First-principles data

We ran SevenNet-l3i5 (machine-learned potential) on Al6Cu4AuPd (space group I4/mmm) (remark: doubtful: the cell and its end members may not have kept one structure) and found that its mixing energy relative to PdCu2Al3 and AuCu2Al3 in the P4/mmm structure is 4.125 meV/atom.
When Al2Rh3Fe (space group P4/mmm) is calculated with PBEsol+DMFT, the largest persistent d-electron local moment in the paramagnet is 2.960 Bohr magnetons and the largest instantaneous d-electron local moment is 3.087 Bohr magnetons.
When Ti2NbTe5Se (space group Cm) is calculated with r²SCAN+rVV10, the computed electronic band gap is 0.0 eV.
We ran GGA-PBEsol on ScZr2Zn6 (space group P6/mmm) (remark: without LO-TO splitting) and found that its ω_max(Γ) is 243 cm-1.
When Li4H16As3PC4O12 (space group P1) is calculated with r²SCAN+rVV10, the E_f is -1.1 eV/atom.
When PdCo2Si2 (space group P4/mbm) is calculated with r²SCAN+rVV10, the mean density of states in a window of roughly ±0.2 eV centred on EF is 0.510 states/eV per atom.
When a (110)-oriented slab of ZnCoFe (approximately 10 Å thick, with Ir on the outermost Co sites) is calculated with r2SCAN meta-GGA, the mean density of states in a window of roughly ±0.2 eV centred on EF is 0.484 states/eV per atom, the electron spin polarization in an energy window around EF is -32.53 % and the maximum atom-resolved spin moment is 3.036 Bohr magnetons.
When zinc-site aluminum (AlZn) (site 1 of 8) in Zn2STe (space group P3m1) (1-in-24 replacement) is calculated with r2SCAN meta-GGA, the unit cell dimension a is 4.083 Å, the unit-cell parameter c is 26.77 Å, the mean dopant–neighbour distance over the 4 closest atoms is 2.609 Å and the volume change per atom is 0.820 %.
Experimentally, undoped BaSi2 (orthorhombic BaSi2 type, Pnma) has a band gap of 1.3 eV (300 K, indirect). We ran HISS on silicon-site cadmium (CdSi) in SrSi2-type barium silicide (Cd doping level: 6.25%) and found that its computed widest DOS gap near the Fermi level EF is 0.259 eV and its computed HOMO-LUMO gap is 0.259 eV.
We ran r²SCAN+D3(BJ) on Nb substituting for Cu in Sr2CuO3 (space group Immm) (1 in 5) and found that its mean density of states in a window of roughly ±0.4 eV centred on EF is 0.165 states/eV per atom.
We ran GGA-PBEsol on neutral antisite strontium on the gadolinium sublattice (SrGd) in double perovskite RuGdSr2O6 (40-atom supercell, elemental reference states) (remark: not the ground state) and found that its E_f is 3.0 eV.
When Rh2AgAuP4O16 (space group C2/m) is calculated with r2SCAN meta-GGA, the net spin moment is 0.0 μ_B/atom.